When a platinum substitutional on thallium (PtTl) in TlBiSSe in R3m (1 in 7) is calculated with r2SCAN, the substitution energy E_sub is 2.05 eV. When Ge4SnSiN8 in R3m is calculated with B3LYP, the computed band gap is 3.25 eV. When the (11-20) surface of Al5As2Sb3 in R3m (8.4 Å film) is calculated with PBEsol, the E_vac − E_VBM is 5.04 eV. We ran r2SCAN on a neutral Pt vacancy in PtAs in P-3m1 (36-atom cell) and found that its mean outward relaxation of the nearest neighbours around the defect is -0.135 Å and its max. displacement of host atoms is 0.142 Å. We ran PBE0 on MgLaCuAsP in Cm and found that its computed band gap is 1.65 eV. We ran HSE12s on Cs2VCl4Br2(100) surface in I4/mmm (11.0 Å film) and found that its largest atomic spin magnetic moment is 1.040 Bohr magnetons. We ran r2SCAN+SOC on a tin substitutional on vanadium (Sn_V) in A15 V3Pd (1 in 24) and found that its substitution energy E_sub is 0.09 eV. We ran OFR2 on C15 Laves phase TaV2 and found that its density of electronic states g(E) within roughly 0.4 eV on either side of the Fermi level is 1.383 states/eV per atom. We ran r2SCAN on the neutral barium self-interstitial (Ba_i) in BaAuSbTe3 in P21/m (24-atom cell) and found that its max. displacement of host atoms is 1.190 Å. When Hf5Se7Te3 in Cm is calculated with rVV10, the density of electronic states g(E) within roughly 0.4 eV on either side of the Fermi level is 0.200 states/eV per atom. We ran PBE0-1/3 on a cerium substitutional on lanthanum (CeLa) (site 2 of 2) in CaLa2ZrO6 in R3 (1 in 6) and found that its computed ε(lowest unoccupied) − ε(highest occupied) is 5.446 eV, its M_tot per cell is 1 Bohr magnetons and its largest atomic spin magnetic moment is 0.977 Bohr magnetons. When a manganese substitutional on molybdenum (MnMo) (site 1 of 3) in ordered W0.125Mo0.875 in R-3m (1 in 28) is calculated with r2SCAN, the lattice parameter a is 8.907 Å, the c-axis length is 10.91 Å, the average distance from the dopant site to its 8 nearest neighbors is 2.745 Å and the relative change in mean atomic volume is -0.386 %.